Computed values

Compound & Symmetry & System & Method & Remark & Solute–vacancy binding energy (positive = attractive) [eV] \\
\hline
ScAl & #221 & vacancy-assisted Mg migration, on Sc's site, paired with a vacancy of Sc & optB86b-vdW on r²SCAN geometries & not checked against measurements & 0.05 \\
OsAl & Pm-3m & Ir migration by the vacancy mechanism, on Os's site, paired with a vacancy of Os & RPBE on r²SCAN geometries & not checked against measurements & 0.09 \\
IrO$_2$ & #136 & vacancy-assisted Si migration, on Ir's site, paired with a vacancy of Ir & optB86b-vdW on r²SCAN geometries & not checked against measurements & 0.01 \\
WSi2 & I4/mmm & Re migration by the vacancy mechanism, on W's site, paired with a vacancy of W & RPBE on r²SCAN geometries & not checked against measurements; may not be converged with the cell's size; a structure wasn't relaxed in its final electronic state & 0.13 \\
RuAl & #221 & vacancy-assisted Rh migration, on Ru's site, paired with a vacancy of Ru & r2SCAN & not checked against measurements & 0.06 \\
NiSi & #62 & vacancy-assisted Bi migration, on Si's site, paired with a vacancy of Si, axes b < a < c & r2SCAN & not checked against measurements & 0.72 \\
ZrSi$_2$ & #63 & vacancy-assisted Mo migration, on Zr's site, paired with a vacancy of Zr, axes c < a < b & r2SCAN & not checked against measurements & 0.38 \\
PtAl$_2$ & #225 & vacancy-assisted K migration, on Al's site, paired with a vacancy of Al & r2SCAN & not checked against measurements; the host rearranges differently round the pair and the lone vacancy & 1.59 \\